Computed values

At the r2SCAN+rVV10 level, Cr1 N1 Si1 Ti1(11-20) surface (#160) (8.7 Å film) shows a workfunction of 3.62 eV.
At the r2SCAN level, a neutral ruthenium vacancy defect (Va_Ru) in Ru1 Si2 V5 (#115) (32-atom cell) shows an avg. 1NN radial relaxation around the defect (+ outward, − inward) of -0.010 angstrom and a largest host-atom relaxation distance of 0.156 angstrom.
At the PET-MAD-S 1.6 (machine-learned potential) level, ordered Mg₀.₈Zn₀.₂In(101) surface (#123) (6.3 Å film) shows an E_surf of 0.55 J/m².
At the r2SCAN level, the (11-20) surface of nickel(III) fluoride (NiF₃) (#148) (12.0 Å film) shows a workfunction of 8.67 eV.
According to PET-MAD-S 1.6 (machine-learned potential), a neutral Ga interstitial in MgGa12 (Im-3) (26-atom cell, Mg-rich) has an energy of formation of 0.53 eV.
At the HSE06 level, a neutral selenium vacancy defect (v_Se) in ordered Cd₀.₅Zn₀.₅S₀.₇₅Se₀.₂₅ (#38) (32-atom cell, from the pure elements) (remark: doubtful: it includes the strain energy of another functional's geometry) shows an energy of formation of 2.67 eV.
According to rVV10, a two-dimensional structure of S4 Te1 Zr1 (#10) (4 layers) has a conduction band minimum below the vacuum level of 5.09 eV.
At the r2SCAN level, a scandium dopant on a ruthenium site (Sc_Ru) in layered perovskite SRO214 (1 in 5) (remark: doubtful: the cells may be in different spin or electronic states, so their differences needn't come from the stated change) shows a substitution energy E_sub of -6.66 eV.
According to HSE06, a neutral O vacancy (next to 4 Ca and 1 Pt) in Ca2PtO4 (Pbam) (28-atom cell) has an avg. 1NN radial relaxation around the defect (+ outward, − inward) of -0.002 angstrom and a largest host-atom relaxation distance of 0.243 angstrom.
At the MACE-MPA-0 (machine-learned potential) level, a neutral manganese antisite on the zinc site (Mn_Zn) in Mn4 Ta1 Zn1 (#216) (24-atom cell, from the pure elements) shows an energy of formation of 0.16 eV.
According to HSE06+D3(BJ), a neutral selenium vacancy defect (v_Se) in As3 Se2 (#166) (35-atom cell, As-rich) (remark: doubtful: it includes the strain energy of another functional's geometry) has an energy of formation of -0.10 eV.
According to r2SCAN, ordered In₀.₄Ga₀.₂Al₀.₄N (#22) has a theoretical bandgap of 1.37 eV.
At the LDA (VWN) level, Ir1 Mg2 Zn2 (#15) shows a near-Fermi-level density of states (DOS, window half-width ≈ 0.4 eV) of 0.345 states/eV per atom.
At the r2SCAN+SOC level, a hafnium dopant on a tantalum site (Hf_Ta) (site 2 of 3) in Mo4 Ta3 Ti1 (#123) (1 in 12) shows a near-Fermi-level density of states (DOS, window half-width ≈ 0.4 eV) of 1.039 states/eV per atom.
According to AM05, a germanium dopant on a boron site (Ge_B) in Al1 B1 Li2 S4 (#82) (1 in 8) (remark: doubtful: it includes the strain energy of another functional's geometry) has a substitution energy E_sub of 1.45 eV.
According to r2SCAN+D3(BJ), an arsenic dopant on an antimony site (As_Sb) (site 1 of 3) in Sb1 Te1 (#164) (1 in 24) has a unit-cell parameter a of 4.285 angstrom, a lattice constant c of 24.22 angstrom, an average bond length at the dopant site (6 nearest neighbors) of 3.000 angstrom and a relative change in volume per atom of -0.582 %.
According to rSCAN, ordered Ga₀.₂Al₀.₈N(100) surface (#82) (10.4 Å film) has a conduction band minimum below the vacuum level of 4.93 eV.
According to PET-MAD-S 1.6 (machine-learned potential), a neutral carbon vacancy defect (v_C) (next to 1 Si and 3 Ti) in C5 Si3 Ti2 (#44) (50-atom cell, from the pure elements) has an energy of formation of 1.69 eV.
At the HSE06 level, neutral interstitial hafnium (Hfᵢ) in F6 Hf1 Mn1 (#225) (32-atom cell, from the pure elements) (remark: doubtful: it includes the strain energy of another functional's geometry) shows an energy of formation of 7.75 eV.
At the r2SCAN level, B1 Ga2 In1 P4 (#6) shows an average distance from Ga to its 4 nearest neighbors of 2.359 angstrom and an average distance from In to its 4 nearest neighbors of 2.492 angstrom.
At the SevenNet-l3i5 (machine-learned potential) level, a bismuth dopant on a selenium site (Bi_Se) (site 7 of 7) in Mg3 Se7 Zn4 (#160) (1 in 21) shows a substitution energy E_sub of 3.01 eV.
At the optPBE-vdW level, a neutral iron antisite on the phosphorus site (Fe_P) in Fe3 P1 W2 (#194) (36-atom cell, from the pure elements) (remark: doubtful: it includes the strain energy of another functional's geometry) shows an energy of formation of 0.87 eV.
According to HSE06, a platinum dopant on a molybdenum site (Pt_Mo) in 2H-moly disulfide (#194) (1 in 8) (remark: doubtful: it includes the strain energy of another functional's geometry) has a substitution energy E_sub of 4.81 eV.
At the vdW-DF level, Mn1 Pt2 Sc1 (#139) shows a theoretical bandgap of 0.00 eV.